Simulation summary

formula & symmetry & system & method & remark & result \\
\hline
InSm3N & Pm-3m & - & HSEsol & - & largest local spin magnetic moment μ_spin 5.116 Bohr magnetons \\
GaAlSSe2 & Cc & - & r2SCAN+D3(BJ) & - & calculated max. energy gap near E_F 2.716 eV; calculated ε(lowest unoccupied) − ε(highest occupied) 2.716 eV \\
B2 cobalt aluminide & - & Mn-for-Al substitution, 6.25% Mn & PBEsol+DMFT & - & maximum dynamically screened moment of a d shell in the paramagnetic state 3.341 Bohr magnetons; largest instantaneous d-electron local moment 3.536 Bohr magnetons \\
Pb2CsF5 & I4/mmm & - & DFT-HSE06 & - & calculated band-gap energy 4.92 eV \\
Ir3Nb2Mg(110) surface & P4/mmm & 4.1 Å film & HSE03 & - & E_vac − E_F 4.26 eV \\
AlCu4Pt3 & R3m & Mn-for-Cu substitution (site 4 of 4), 25% Mn & DFT-PBEsol & - & N(E) within ~0.4 eV of E_F 0.693 states/eV per atom; spin polarization ratio near the Fermi energy 5.57 %; net spin magnetisation per cell 3.549 Bohr magnetons; largest local spin magnetic moment μ_spin 3.283 Bohr magnetons \\
ZrSe2 (zirconium diselenide) & P6_3/mmc & neutral vacant Se site (site 2 of 2), 36-atom cell & r2SCAN+D3(BJ)-ATM & - & calculated ε(lowest unoccupied) − ε(highest occupied) 0.000 eV \\
NbTe3 & - & Zr-for-Nb substitution in a sheet, 1 in 8 & MS-B86bl & doubtful: it includes the strain energy of another functional's geometry & energy of substitution -1.05 eV \\